{"compound": "Zn₄Au₄InMgBa₂", "space_group": "C2/m", "method": "vdW-DF3-opt1", "remark": "doubtful: it includes the strain energy of another functional's geometry", "energy of formation [eV/atom]": -0.47}
{"compound": "AlRu₄Ge₃", "space_group": "Im3̄m", "method": "PBEsol", "energy of formation [eV/atom]": -0.41}
{"compound": "Cu₆LiGe", "space_group": "P6̄m2", "method": "PBEsol", "energy of formation [eV/atom]": -0.04}
{"compound": "Zn₃ScY₂", "space_group": "P4/mmm", "method": "WC", "remark": "doubtful: it includes the strain energy of another functional's geometry", "energy of formation [eV/atom]": -0.36}
{"compound": "AlPdLi₂", "space_group": "F4̄3m", "method": "LDA", "energy of formation [eV/atom]": -0.55}
{"compound": "ZrGeTe", "space_group": "P4/nmm", "method": "MACE-MPA-0 (machine-learned potential)", "energy of formation [eV/atom]": -0.81}
{"compound": "As₄SeS₃Br₄", "space_group": "Cm", "method": "rVV10", "energy of formation [eV/atom]": -0.46}
{"compound": "ZnMgSe₂", "space_group": "Pmn2₁", "method": "SCAN+rVV10", "energy of formation [eV/atom]": -1.01}
{"compound": "In₃AlZnCdO₈", "space_group": "R3m", "method": "r²SCAN", "energy of formation [eV/atom]": -1.88}
{"compound": "V5MoSi2", "space_group": "P-4m2", "method": "HSE06", "remark": "doubtful: it includes the strain energy of another functional's geometry", "energy of formation [eV/atom]": -0.56}
{"compound": "InAlSb2", "space_group": "R3m", "method": "PBEsol", "energy of formation [eV/atom]": -0.08}
{"compound": "Pd8B3C", "space_group": "P422", "method": "r²SCAN", "energy of formation [eV/atom]": 0.15}
{"compound": "Zn₂MgS₃", "space_group": "P3m1", "method": "LDA", "remark": "doubtful: it includes the strain energy of another functional's geometry", "energy of formation [eV/atom]": -1.08}
{"compound": "ZnAg₂SiSe₃S", "space_group": "P1", "method": "r²SCAN", "energy of formation [eV/atom]": -0.51}
{"compound": "VMnInBr₆", "space_group": "P312", "method": "LDA", "energy of formation [eV/atom]": -1.08}
{"compound": "GaIn₃P₂Sb₂", "space_group": "R3m", "method": "HSE06", "energy of formation [eV/atom]": -0.25}
{"compound": "TaLa₂LiS₄O₂", "space_group": "P1", "method": "PBEsol", "energy of formation [eV/atom]": -2.19}
{"compound": "In₂O", "space_group": "P6₃mc", "method": "WC", "remark": "doubtful: it includes the strain energy of another functional's geometry", "energy of formation [eV/atom]": -0.71}
{"compound": "Al2Ga2SnSb2Te", "space_group": "C2", "method": "PET-OMAD-S (machine-learned potential)", "energy of formation [eV/atom]": -0.11}
{"compound": "Al₃PtRu₂", "space_group": "Cmmm", "method": "MS-B86bl", "energy of formation [eV/atom]": -0.95}
{"compound": "ZnCs₂GeTe₄", "space_group": "I4̄2m", "method": "r²SCAN", "energy of formation [eV/atom]": -0.74}
{"compound": "Zn₂Si", "space_group": "P3̄m1", "method": "HSE06", "remark": "doubtful: it includes the strain energy of another functional's geometry", "energy of formation [eV/atom]": 0.26}
{"compound": "CsHS₃", "space_group": "P2₁", "method": "PBEsol", "energy of formation [eV/atom]": -0.52}
{"compound": "MnLiBr₄", "space_group": "I4̄", "method": "r²SCAN", "energy of formation [eV/atom]": -1.27}
{"compound": "MgOF", "space_group": "C2/m", "method": "r²SCAN+D3(BJ)", "energy of formation [eV/atom]": -2.79}
{"compound": "ZnAgZr", "space_group": "P6̄m2", "method": "PBEsol", "energy of formation [eV/atom]": -0.22}
{"compound": "Sn₃BaO₄", "space_group": "P6̄2c", "method": "r²SCAN+D3(BJ)-ATM", "energy of formation [eV/atom]": -1.89}
{"compound": "K₃Rb₂CsTeS₂Se₃", "space_group": "P1", "method": "r²SCAN", "energy of formation [eV/atom]": -1.09}
{"compound": "GaCuTa₄", "space_group": "I422", "method": "TPSS", "remark": "doubtful: it includes the strain energy of another functional's geometry", "energy of formation [eV/atom]": -0.12}
{"compound": "Rb2TeF4Br2", "space_group": "I4/mmm", "method": "HSE06", "energy of formation [eV/atom]": -2.06}
{"compound": "InPd₆V", "space_group": "P4/mmm", "method": "LDA", "remark": "doubtful: it includes the strain energy of another functional's geometry", "energy of formation [eV/atom]": -0.37}
{"compound": "Bi₂Hg₂RbCs", "space_group": "P4mm", "method": "r²SCAN-L", "energy of formation [eV/atom]": -0.28}